Ti₄V₃Cr₅ in No. 38 was studied in r2SCAN, where its mean Bader charge on titanium atoms equals 1.20 e, its mean Bader charge on vanadium atoms equals -0.18 e and its mean Bader charge on chromium atoms equals -0.85 e.